Computed values

4H-SiC in P63mc, interstitial B, 4H polytype, charge 0, spin 1/2, about Cs symmetry, nucleus: C with 4 Si at 1.88 to 1.91 Å, 2.99 Å from the atom with the most spin
functional: HSE06 hybrid DFT
remark: this charge is never the stable one
A_iso(¹³C): 11.0 MHz
b(¹³C) (where A∥ = a + 2b): 0.97 MHz
∫(ρ↑ − ρ↓) dV over the atom's Voronoi cell: 0.008 electrons
net s-electron spin within the atom's projector augmented-wave sphere: 0.002 electrons
PAW-sphere p spin population of the atom: 0.002 electrons

cubic diamond (carbon), Cᵢ, charge +1, spin 1/2, about D2 symmetry, nucleus: C with 4 C at 1.55 to 1.58 Å, 2.57 Å from the atom with the most spin, mean of 4 alike
functional: r2SCAN on HSE06 geometries
remark: in a test radical the isotropic part was over 25% off the all-electron value
A_iso(¹³C): 5.51 MHz
b(¹³C) (where A∥ = a + 2b): 0.90 MHz